Compound, Symmetry, System, Functional, Remark, Formation energy [eV]
rhombohedral Ca₄Ga₂Al, R3̄m, "neutral Ga interstitial, 28-atom cell, from the pure elements", PBEsol, -, -0.95
HfGe4SiN8, R3m, "neutral Ge vacancy (6-fold site), 28-atom cell, from the pure elements", PBEsol, -, 6.35
rhombohedral Au₂SnSb₂, R3̄m, "neutral Cu interstitial, 35-atom cell, from the pure elements", HSE06, doubtful: it includes the strain energy of another functional's geometry, 0.25
tetragonal FePtPd₃Ni₃, P4̄m2, "neutral antisite Pt on the Pd sublattice (next to 2 Fe, 6 Ni, 2 Pd and 2 Pt), 32-atom cell, from the pure elements", r2SCAN, -, -0.33